[r2SCAN] GaN (gallium mononitride), Sc–Si defect pair (ScGa–SiGa), charge state +1 (remark: such values missed their lab check): initial-state N 1s core-level binding energy shift relative to the pristine crystal for an atom 3.5 Å from the defect center (higher value of 2 inequivalent site types at that distance) = 0.50 eV
[r2SCAN] wurtzite AlN (space group P63mc), Ca on Al's site next to O on N's site, charge 0 (remark: such values missed their lab check): N 1s binding-energy shift from the defect-free crystal in the initial-state approximation (average of 2 atoms 2.8 Å from the defect center, 3rd highest shift of 3 distinct groups at that distance) = -0.97 eV, nitrogen 1s initial-state chemical shift in binding energy, referenced to the perfect lattice, for the atom with the 2nd highest value among 3 distinct kinds lying 2.8 Å from the centre of the defect = -0.71 eV, initial-state N 1s ΔBE referenced to the defect-free host (1 atom, distance to defect center 2.8 Å, algebraic maximum over 3 nonequivalent sites at that distance) = 0.49 eV, average change in nitrogen 1s binding energy from its perfect-crystal value for 2 atoms 3.2 Å from the defect center (initial-state approximation) = 0.29 eV, average change in nitrogen 1s binding energy from its perfect-crystal value for 2 atoms 3.5 Å from the defect center (initial-state approximation) = 0.17 eV, average change in nitrogen 1s binding energy from its perfect-crystal value for 2 atoms 3.8 Å from the defect center (initial-state approximation) = 0.09 eV